When the reaction Si-O + NH3 → Si-NH2 + H-O of one molecule with one Si-O bond in densified non-crystalline SiO2 (attack on the Si of an SiO4 unit at one 1.64 Å bond chosen for a low saddle point, leaving O shared by 2 Si with a bridging angle of 122°) is calculated with PBE0-D3(BJ) on r2SCAN+rVV10 geometries (remark: barely checked against measurements; the glass is a bond-switching model; probably about 0.2 eV too low, to judge by coupled cluster on molecules), the transition-state energy relative to the gas-phase molecule and pristine glass is 0.56 eV and the Ea (from the molecule's lowest state next to the bond) is 0.93 eV. We ran rev-vdW-DF2//r2SCAN+rVV10 on the etch step (*N)(*O)2Si(NH2) + HF(g) + NH3(g) → (*N)(*O)2SiF + NH3(g) + NH3(g) (HF replacing NH2, with NH3 as the proton's relay) on a-Si2N2O with coverages of 1.7 nm⁻² for NH2, 3.4 nm⁻² for OH and 3.4 nm⁻² for NH (reacting Si: initial d(Si-O) = 1.63, 1.64 Å, d(Si-N) = 1.71, 1.72 Å, 1.71 Å bond broken, 1.18 nm² supercell) (remark: r2SCAN+rVV10 missed its lab check on barriers; a higher saddle may lie on the way; its edge-sharing tetrahedra may be unusually reactive; one patch of a glass that a learned potential made; one site of one small amorphous model; the saddle covers only a later part of the step; the saddle may be that of another motion; the surface is metastable, as it has a lower form) and found that its transition-state energy relative to the separated reactants is -1.25 eV and its overall activation barrier including desorption (largest uphill energy difference from any state to a later one) is 1.27 eV. We ran r2SCAN+rVV10 on the reaction S-S + HCl → S-Cl + H-S of one molecule with one S-S bond in a-GeS2 (one 2.05 Å target bond screened for a low TS, attacked S coordinated by 1 S and 1 Ge, leaving S coordinated by 1 S and 1 Ge at 100° to the bond) (remark: barely checked against measurements; a learned potential made the glass; probably about 0.2 eV too low, to judge by coupled cluster on molecules; the highest of 2 saddles; the attacked bond doesn't fully break) and found that its transition-state energy relative to the gas-phase molecule and pristine glass is 1.37 eV and its Ea (from the molecule's lowest state next to the bond) is 1.55 eV. We ran PBE0-D3(BJ) on r2SCAN+rVV10 geometries on the reaction Si-C + HCl → Si-Cl + H-C of one molecule with one Si-C bond in non-crystalline SiOCN with 11 atom % H (represented by Si40O40N18C10H14) (at one 1.98 Å bond picked for a low product, with the attacked Si bonded to 2 O, 1 N and 1 C, and the leaving C to 2 H and 2 Si at angles of 97°, 109° and 140° to the bond) (remark: barely checked against measurements; the glass is a bond-switching model; other bonds change too; probably about 0.2 eV too low, to judge by coupled cluster on molecules) and found that its transition-state energy relative to the gas-phase molecule and pristine glass is 1.27 eV and its Ea (from the molecule's lowest state next to the bond) is 1.84 eV. When the reaction Nb-O + NH3 → Nb-NH2 + H-O of one molecule with one Nb-O bond in a-Nb2O5 (attack on Nb bonded to 7 O, cleaving one typical 2.05 Å bond to O that bridges 2 Nb at 110°) is calculated with PBE0-D3(BJ) on r2SCAN+rVV10 geometries (remark: barely checked against measurements; a learned potential made the glass; other bonds change too; probably about 0.2 eV too low, to judge by coupled cluster on molecules; the search is unsure in glasses with a metal; the attacked bond doesn't fully break), the transition-state energy relative to the gas-phase molecule and pristine glass is 1.42 eV. When the etch step (*N)2(*NH)Si(OH) + HCl(g) → (*N)2(*NH)SiCl + H2O(g) (HCl replacing OH) on β-Si3N4(0001) with 6.0 NH2 and 6.0 NH per nm² (1.50 nm² cell) is calculated with rev-vdW-DF2//r2SCAN+rVV10 (remark: r2SCAN+rVV10 missed its lab check on barriers; a higher saddle may lie on the way), the transition-state energy relative to the separated reactants is 1.33 eV and the backward barrier from the surface-bound products is 1.47 eV.